{"formula": "monoclinic Li2MgNa2Te4Zn", "sg": "Cm", "case": "+2.4% uniaxial strain along [010]", "xc": "r2SCAN+rVV10", "hole eff. mass (directional harmonic avg.) [m_e]": 0.574, "strain energy per atom [meV/atom]": 2.154, "tension-positive uniaxial stress [GPa]": 1.068}
{"formula": "SrGeCl6", "sg": "R-3m", "xc": "r2SCAN", "remark": "doubtful", "hole eff. mass (directional harmonic avg.) [m_e]": 2.308}
{"formula": "Be3ZnTe3S", "sg": "Imm2", "case": "Cm order with 42% unlike pairs", "xc": "GLLB-SC", "hole eff. mass (directional harmonic avg.) [m_e]": 0.327}
{"formula": "Al4GaNP4", "sg": "Imm2", "case": "+1% uniaxial strain along [001]", "xc": "TASK", "hole eff. mass (directional harmonic avg.) [m_e]": 0.434}
{"formula": "La2WO6", "sg": "Pmn21", "case": "-2.25% biaxial strain in the (001) plane", "xc": "PBEsol", "remark": "doubtful", "hole eff. mass (directional harmonic avg.) [m_e]": 2.147}
{"formula": "beta-vanadia", "sg": "P21/m", "case": "+2% biaxial strain in the (001) plane", "xc": "rev-vdW-DF2", "hole eff. mass (directional harmonic avg.) [m_e]": 2.313, "strain energy per atom [meV/atom]": 6.673, "average in-plane stress (tensile positive) [GPa]": 4.677}
{"formula": "RbIrS2", "sg": "P63/mmc", "xc": "r2SCAN", "hole eff. mass (directional harmonic avg.) [m_e]": 0.915, "shear modulus (VRH average) [GPa]": 42.94, "E_Hill [GPa]": 108.6, "elastic modulus C11 [GPa]": 167.1, "elastic modulus C12 [GPa]": 61.30}
{"formula": "hexagonal Cl2HY", "sg": "P63/mmc", "case": "+1% uniaxial strain along [1-100], other dimensions held", "xc": "LDA", "hole eff. mass (directional harmonic avg.) [m_e]": 1.705}
{"formula": "monoclinic C10H6In2F4N4", "sg": "C2/m", "xc": "HISS", "remark": "doubtful", "hole eff. mass (directional harmonic avg.) [m_e]": 2.920}
{"formula": "C8H2Cl4O4", "sg": "C2/m", "case": "at 1.5 GPa", "xc": "rVV10", "remark": "doubtful: two programs disagree under rVV10", "hole eff. mass (directional harmonic avg.) [m_e]": 4.121}
{"formula": "monoclinic zirconium molybdate", "sg": "C2/m", "case": "-1.6% uniaxial strain along [001]", "xc": "r2SCAN", "hole eff. mass (directional harmonic avg.) [m_e]": 2.220}
{"formula": "monoclinic As4Ga2Sr3", "sg": "C2/c", "case": "+0.8% biaxial strain in the (100) plane", "xc": "PBEsol", "hole eff. mass (directional harmonic avg.) [m_e]": 0.198, "strain energy per atom [meV/atom]": 0.861, "average in-plane stress (tensile positive) [GPa]": 0.737}
{"formula": "tetragonal ordered AlP0.4As0.6", "sg": "I-4m2", "xc": "r2SCAN", "hole eff. mass (directional harmonic avg.) [m_e]": 0.336}
{"formula": "BiGeS4Sb", "case": "2D sheet", "xc": "r2SCAN", "hole eff. mass (directional harmonic avg.) [m_e]": 1.021}
{"formula": "monoclinic Al5As5InSb", "sg": "Cm", "xc": "TASK", "hole eff. mass (directional harmonic avg.) [m_e]": 0.279}
{"formula": "triclinic AgC2CuN2O2", "sg": "P-1", "case": "P-1 order with 100% unlike pairs", "xc": "LDA", "hole eff. mass (directional harmonic avg.) [m_e]": 1.381}
{"formula": "rhombohedral InSe3Y", "sg": "R3m", "xc": "SG4", "hole eff. mass (directional harmonic avg.) [m_e]": 0.451}
{"formula": "orthorhombic LaOSe", "sg": "Cmce", "xc": "PBEsol", "remark": "doubtful", "hole eff. mass (directional harmonic avg.) [m_e]": 0.554}
{"formula": "rhombohedral B4CCl6O", "sg": "R3m", "case": "+4.5% shear strain between [11-20] and [0001]", "xc": "HSE06+D3", "remark": "doubtful", "hole eff. mass (directional harmonic avg.) [m_e]": 4.209}
{"formula": "monoclinic AgCuO4Sc2", "sg": "C2/m", "case": "at 4.5 GPa", "xc": "r2SCAN", "hole eff. mass (directional harmonic avg.) [m_e]": 1.286}
{"formula": "tetragonal Cu2MgSe4Ti", "sg": "I-4", "case": "on the lattice of MgCu2TiS4", "xc": "PBEsol", "remark": "doubtful", "hole eff. mass (directional harmonic avg.) [m_e]": 1.279}
{"formula": "triclinic C16H11IO", "sg": "P1", "xc": "r2SCAN+D3(BJ)", "hole eff. mass (directional harmonic avg.) [m_e]": 2.347}
{"formula": "tetragonal O7SnSr3Ti", "sg": "I4mm", "xc": "r2SCAN", "hole eff. mass (directional harmonic avg.) [m_e]": 1.457}
{"formula": "LuAlO3", "sg": "R3m", "case": "on the lattice of BiAlO3", "xc": "rSCAN", "hole eff. mass (directional harmonic avg.) [m_e]": 1.036, "median energy of optical transitions [eV]": 9.347}
{"formula": "3R-MoSe2", "sg": "R3m", "case": "+2% uniaxial strain along [0001]", "xc": "vdW-DF-cx", "hole eff. mass (directional harmonic avg.) [m_e]": 1.078, "experimental value": "MoSe2 (phase not stated): hole mass = 0.67 m_e (monolayer, spin-resolved, lighter of two spin-split valence bands)"}
{"formula": "rhombohedral AgCsF6", "sg": "R-3", "xc": "r2SCAN", "remark": "doubtful", "hole eff. mass (directional harmonic avg.) [m_e]": 7.543}
{"formula": "tetragonal Be3Cd2Te5", "sg": "I-4m2", "xc": "r2SCAN", "hole eff. mass (directional harmonic avg.) [m_e]": 0.294}
{"formula": "triclinic C15H10O2", "sg": "P-1", "xc": "rVV10", "hole eff. mass (directional harmonic avg.) [m_e]": 2.256}
{"formula": "BaTi2O5", "sg": "Pnma", "xc": "PBEsol", "hole eff. mass (directional harmonic avg.) [m_e]": 9.218}
{"formula": "tetragonal Ca2O6WZn", "sg": "I4/m", "xc": "rSCAN", "remark": "doubtful", "hole eff. mass (directional harmonic avg.) [m_e]": 0.733}
{"formula": "CaRuO4", "sg": "I41/amd", "case": "-1% biaxial strain in the (001) plane", "xc": "PBEsol", "hole eff. mass (directional harmonic avg.) [m_e]": 2.878, "highest spin moment of any atom [Bohr magnetons]": 0.975, "strain energy per atom [meV/atom]": 1.552, "average in-plane stress (tensile positive) [GPa]": -1.426}
{"formula": "rhombohedral CaGe2O6Zn", "sg": "R-3", "xc": "r2SCAN", "remark": "doubtful", "hole eff. mass (directional harmonic avg.) [m_e]": 2.238}